Formula  Space group  Case  Theory  Remark  Result
Ba2H6CoO6  P21/c  neutral H vacancy (site 1 of 3), 30-atom cell  HSE06  doubtful  calculated largest gap near E_F 2.992 eV
(100) In3P2Sb surface  I-4m2  film 8.6 angstroms in thickness  LDA  -  calculated band-gap energy 0.6 eV
GaNbS2Se2  Pm  neutral missing sulfur atom (v_S) (2-fold site), 24-atom simulation cell, with respect to the elemental phases  r2SCAN+D3(BJ)  -  E_form 1.3 eV
Ag  -  (001) film, about 12 Å thick, with Cu for the outermost Ag  r2SCAN  -  near-Fermi-level density of states (DOS, window half-width ≈ 0.2 eV) 0.247 states/eV per atom